Simulation summary

interstitial H near the interface of pseudomorphic Al0.5Ga0.5N on GaN(0001), 2.7 Å into the GaN from interface 1, the Ga face, (0001), of GaN against Al0.5Ga0.5N, bonded to 1 N at charge +1, bonded to 3 Ga at charge -1
functional: HSE
remark: one site in one model; its depth differs with its charge
net spin moment of the cell at charge -1: 0.00 μB
nearest-neighbour distance of the H atom (H–Ga), q = -1: 1.830 Å
IAO atomic charge of H for the defect in charge state -1: -0.25 e

an adatom of Ni on free-standing monolayer WS2 (2H) under 2% biaxial compression
functional: HSE
remark: such sites, shapes and spins missed their lab check
net spin magnetic moment (q = +1): 1 μB
distance from Ni to the nearest S atom, charge state q = +1: 2.24 Å
vertical distance of Ni above the outermost atomic plane, charge +1: 1.28 Å
Bader net charge on nickel in charge state +1: 0.64 e
net spin magnetic moment (q = 0): 0.0 μB
distance from Ni to the nearest S atom, charge state q = 0: 2.10 Å

O vacancy with added NH near the a-HfO2/a-InGaZn4O7 interface, 0.2 Å from interface 1 on the amorphous HfO2 side
functional: HSE
remark: one site in one model; the passivant doesn't stay bonded at the defect; the defect moves or rebonds away from this site
net spin moment of the cell at charge +4: 2 μB
largest Hirshfeld-projected spin on any one atom, an N atom, charge state +4: 1.14 μB

Si dangling bond (backed by three Si) with Al in place of the Si near the interface of SiO2 on Si0.75Ge0.25(001) strained to Si, distance from interface 2 into the Si0.75Ge0.25: 0.8 Å
functional: HSE
remark: one site in one model
net spin moment of the cell at charge 0: 0.00 μB
nearest-neighbour distance of the Al atom (Al–Si), q = 0: 2.396 Å
IAO atomic charge of Al for the defect in charge state 0: 0.28 e

V_Ga-H complex near the interface of Al2O3 on GaN(0001), in the GaN, 0.8 Å away from interface 1 with Al2O3, gallium face (0001)
functional: HSE
remark: one site in one model; a broken-symmetry spin state
net spin moment of the cell at charge 0: 0.00 μB
nearest-neighbour distance of the H atom (H–N), q = 0: 1.021 Å
IAO atomic charge of H for the defect in charge state 0: 0.31 e
largest Hirshfeld-projected spin on any one atom, an N atom, charge state 0: -0.77 μB

a regular Si atom (as a self-trapping site) near the interface of HfO2/SiO2 on Si(001) (model 2), 0.5 Å into the amorphous HfO2 from interface 2, the first interface of SiO2 with HfO2, at a site bonded to 4 O
functional: HSE
remark: one site in one model
net spin moment of the cell at charge 0: 0.00 μB

one Ar atom on free-standing graphene with a divacancy, at the penetration transition state
functional: rev-vdW-DF2 on r2SCAN+rVV10 geometries
remark: bonds of the sheet break open; the top is a crossing of two spin states, not a saddle; the spin crossing may be too high
total spin moment Ms: 2 μB

indium vacancy complexed with 2 H in the vicinity of the interface of amorphous Al2O3 with bixbyite-type In2O3(001), 3.7 Å away from interface 1, within the bixbyite In2O3
functional: HSE
remark: one site in one model
net spin moment of the cell at charge +1: 2 μB
largest Hirshfeld-projected spin on any one atom, an O atom, charge state +1: 0.88 μB